Computed values

Crystal & Symmetry & Theory & Remark & Result \\
\hline
MnV(PO4)2 & No. 1 & r2SCAN+U & - & C24 -5.7 GPa; C25 9.9 GPa; C26 -2.9 GPa; C34 -1.6 GPa; C35 16.1 GPa; C36 -1.3 GPa \\
BaMgS2 & No. 63 & r2SCAN+rVV10 & elastically unstable & C44 -0.9 GPa; C55 26.9 GPa; C66 43.9 GPa \\
Sr2Rh3O8 & No. 12 & r2SCAN & - & C44 50.8 GPa; C55 55.6 GPa; C66 17.9 GPa; C15 -5.8 GPa; C25 -1.1 GPa; C35 -6.9 GPa \\
LaNiN3 & C2/m & r2SCAN & - & C11 124 GPa; C12 44.6 GPa; C13 29.1 GPa; C22 96.7 GPa; C23 55.6 GPa; C33 161 GPa \\
Sr2CuTeO6 & No. 87 & r2SCAN & - & C11 258 GPa; C12 87.6 GPa; C13 94.0 GPa; C33 157 GPa; C44 43.6 GPa; C66 67.2 GPa \\
Hf2VFe3 & R-3m & r2SCAN & - & C11 268 GPa; C12 69.7 GPa; C13 75.0 GPa; C33 234 GPa; C44 68.1 GPa; C14 7.2 GPa \\
Sr2Sn(OH)8 & No. 14 & r2SCAN+rVV10 & - & C11 81.6 GPa; C12 60.3 GPa; C13 41.2 GPa; C22 74.7 GPa; C23 45.4 GPa; C33 87.8 GPa \\
Sr2Zn2Ga & No. 12 & r2SCAN & - & C11 56.2 GPa; C12 26.5 GPa; C13 13.0 GPa; C22 71.3 GPa; C23 20.4 GPa; C33 57.7 GPa \\
Cr2VS4 & C2/m & r2SCAN & - & C46 8.3 GPa \\
MnIr3 & I4/mmm & r2SCAN & - & C11 444 GPa; C12 226 GPa; C13 189 GPa; C33 475 GPa; C44 197 GPa; C66 224 GPa \\
MnTe2 & No. 164 & r2SCAN+rVV10 & - & C11 74.4 GPa; C12 23.8 GPa; C13 25.0 GPa; C33 39.8 GPa; C44 10.4 GPa; C14 -7.0 GPa \\
BaAu2SiSe3S & No. 1 & r2SCAN+rVV10 & - & C24 2.7 GPa; C25 0.3 GPa; C26 -0.1 GPa; C34 3.3 GPa; C35 0.5 GPa; C36 -1.4 GPa \\
RuBiSb & No. 14 & r2SCAN & - & C46 -0.2 GPa \\
ordered ScIn1.5Al0.5 & No. 65 & r2SCAN & - & C11 133 GPa; C12 43.1 GPa; C13 43.6 GPa; C22 124 GPa; C23 50.1 GPa; C33 121 GPa \\
PrCuSn & No. 194 & r2SCAN & - & C11 158 GPa; C12 53.1 GPa; C13 46.9 GPa; C33 88.6 GPa; C44 50.0 GPa \\
Hf2NiPd & C2/m & r2SCAN & - & C11 270 GPa; C12 123 GPa; C13 112 GPa; C22 207 GPa; C23 121 GPa; C33 262 GPa \\